Computed values

At the r²SCAN level, ordered Hf₀.₄Zr₀.₂Ti₀.₄OsIrAl (C2, monoclinic) shows a volume of 15 Å^3/atom. At the r²SCAN level, LaRu₄Si₄Y (P4/mmm, tetragonal) shows a ΔE_f of -1.0 eV atom⁻¹. At the r²SCAN level, the (112) facet of CoGeHf (Pnma, orthorhombic) shows a vacuum work function of 4.3 eV. According to r²SCAN, TiVRe10N6 (P3m1) has a bulk modulus B of 396 GPa.